KICl2 (Pnma) / an optimally tuned hybrid (PBE-based, with a spin-orbit correction) / computed difference between the minimum direct gap and the fundamental gap with the optimally tuned hybrid functional: 0.06 eV